First-principles data

PET-OMAD-S (machine-learned potential) predicts that BaAgSn6 (space group No. 123) has a lowest optical phonon at the zone centre (negative if imaginary) of 32.11 cm⁻¹. PBEsol predicts that Ti2NiAl3 (space group R-3m) has a lowest optical phonon at the zone centre (negative if imaginary) of 114.3 cm⁻¹.